1. ZnInGeAs3 (I-42d), (110) facet: r2SCAN ionization energy 5.08 eV
2. BiSc6Se4 (Cmcm): r²SCAN+rVV10 elongation of the equilibrium shape 1.16, flatness of the equilibrium shape 1.043, share of the equilibrium shape on its main form of face 52 %, mean surface energy of the equilibrium shape 0.86 J/m², formation energy of a 5 nm particle -1.341 eV per atom, sphericity of the equilibrium shape 0.88
3. Rb2CaP2O6 (R-3m): HSE06 magnetic moment 0.00 μB per atom
4. Tl2MgSnSe4 (I-42m): HSE06 calculated least direct gap 1.07 eV, calculated band gap with spin-orbit coupling 0.87 eV
5. alpha-MnMoO4 (C2/m): r²SCAN+U largest atomic moment 4.16 μB, magnetisation 0.00 T, lead of parallel spins over the best other order -4 meV per magnetic atom
6. CeRhIn (P-62m), (10-11) facet, slab: large: RPBE adsorption energy of H by RPBE -0.36 eV
7. TiAsH (P-6m2): r²SCAN+rVV10 density 5.92 g/cm³, energy above competing phases -83 meV/atom, cohesive energy 4.24 eV/atom, states at Fermi level 0.03 per eV per atom
8. CrCu63 (Fm-3m): revTPSS (remark: the magnetic order is undecided) magnetic moment 0.07 μB per atom
9. Ca7Tl3N2 (Cmmm): r2SCAN elongation of the equilibrium shape 1.03, flatness of the equilibrium shape 1.005, share of the equilibrium shape on its main form of face 25 %, mean surface energy of the equilibrium shape 0.79 J/m², formation energy of a 5 nm particle -0.600 eV per atom, sphericity of the equilibrium shape 0.92
10. TlY17Ir6O36 (P1): r2SCAN magnetic moment 0.00 μB per atom
11. Ag2HgGeTe2S2 (C2): HSE06 calculated band gap 0.86 eV
12. BaNb3O7N (Cm), (20-1) facet: r2SCAN surface energy 0.59 J/m²